Simulation summary

the study of a defect (r²SCAN+rVV10, against HSE06's band edges) run on GeSi8C9 (I-4m2), interstitial hydrogen atom (H_i) finished: formation energy of interstitial H⁺ at the valence-band top = 1.24 eV, defect's formation energy in mid-gap, under the growth that favours it = 2.37 eV
r2SCAN run on Y2NiN (Cmcm) finished: calculated band gap = 0.00 eV